Simulation summary

1. MgZnTe2 in P-4m2: r2SCAN+rVV10 formation energy -0.76 eV per atom
2. Sn2Cs3I7 in I4/mmm: r2SCAN+rVV10 (remark: or more) effective hole mass m_h* along the direction of largest mass 50 mₑ
3. V2SrO5 in Pmmn: r2SCAN, Reuss's bound at 300 K r2SCAN-calculated K_Reuss at 300 K 56.8 GPa
4. KSr2BiO5 in Immm, (101) surface: r2SCAN surface formation energy 0.74 J m-2
5. Sb4O5Cl2 in P21/c: r2SCAN high-frequency dielectric constant ε_∞ (r2SCAN) 4.76
6. ScMo2O6 in P21/c, (11-1) surface: r2SCAN surface formation energy 0.93 J m-2
7. AgSc2Si2 in P4/mbm: PBEsol bulk modulus 109 GPa
8. CdCu2GeSeS3 in Cm, gap: HSE06, wavelength: 1550, height: 310: an index that was given by hand (remark: with an index that was given by hand) smallest centre-to-centre separation of a waveguide pair at λ = 1550 nm 1289 nm, maximum principal index of refraction at λ = 1550 nm 2.90
9. alpha-AlCuCl4: r2SCAN+rVV10 theoretical density 2.75 g/cm3, signed distance to the hull of all other phases (positive above) 6 meV per atom, cohesive energy per atom 3.63 eV per atom
10. Zn5Ni5Sr2 in Cmmm, (201) facet, spin-restricted: r2SCAN surface formation energy 1.23 J m-2
11. HgSrNa in I4/mmm: r2SCAN+rVV10, with independent particles extinction coefficient k of the film at 365 nm 1.73, film RI at 365 nm 0.37
12. CoTaB2 in Pnma: PBEsol theoretical density 11.65 g/cm3, signed distance to the hull of all other phases (positive above) 13 meV per atom, density of states at the Fermi level 0.38 per eV per atom